trigonal SnSi3 [P3m1, trigonal], -0.75% biaxial strain in the (0001) plane by DFT (r2SCAN) -> volume 23.2 Å³/atom
rhombohedral HgCa2I4 [R-3m, rhombohedral] by r2SCAN+rVV10 -> lattice constant a 4.436 Å, lattice constant c 49.74 Å, density 4.633 g/cm³, mean distance to the nearest neighbour 3.240 Å
monoclinic Ti3ZrSi4 [Cm, monoclinic], +2% uniaxial strain along [100], other dimensions held by DFT-PBEsol (remark: without LO-TO splitting) -> highest zone-center phonon 459 cm-1
Ti2TaNbCu8 [C2/m] by PET-OMat-S (machine-learned potential) -> shear modulus (Hill average) 69.49 GPa, Young's modulus (Hill average) 181.1 GPa, highest zone-centre vibration of the computed cell 295.2 cm⁻¹, energy of mixing from TiNbCu4 and TiTaCu4 in the Immm structure -0.004 meV/atom, Poisson's ratio (Hill average) 0.303, longitudinal speed of sound in a polycrystal 5.239 km/s